First-principles data

r²SCAN run on MnMo2Zr (F-43m), on the lattice of TiMo2Mn finished: density of electronic states g(E) within roughly 0.2 eV on either side of the Fermi level = 0.500 states/eV per atom, Fermi-surface average of v_F = 5.351 10⁵ m/s, spin polarization ratio near the Fermi energy = -44.32 %, max. atomic spin moment m_s = 1.132 μ_B
v2-sregTM run on layered perovskite MoSr2O4 finished: density of electronic states g(E) within roughly 0.2 eV on either side of the Fermi level = 0.360 states/eV per atom
WC run on CdO (Fm-3m), +0.8% biaxial strain in the (001) plane finished: density of electronic states g(E) within roughly 0.2 eV on either side of the Fermi level = 0.226 states/eV per atom, Fermi-surface average of v_F = 2.259 10⁵ m/s
PBEsol run on Ta2CuSb3 (P-4m2) finished: density of electronic states g(E) within roughly 0.2 eV on either side of the Fermi level = 0.552 states/eV per atom, Hill shear modulus = 82.38 GPa, Hill-averaged Young's modulus = 207.0 GPa, stiffness matrix element C11 = 206.7 GPa, stiffness matrix element C12 = 109.9 GPa, stiffness matrix element C13 = 94.65 GPa